Simulation summary

Within DD-PBE0 on HSE06 geometries, Si on Hf's site next to interstitial N in monoclinic HfO2 (P21/c) (charge +2, spin 1/2, about C1 symmetry, nucleus: Hf with 7 O at 2.01 to 2.31 Å, 3.18 Å from the atom with the most spin) (remark: the isotropic part lacks core polarization) is found to have an isotropic component of the ¹⁷⁷Hf hyperfine tensor of 21.8 MHz and an axial part (A∥ − A_iso)/2 of the ¹⁷⁷Hf hyperfine tensor of 2.85 MHz.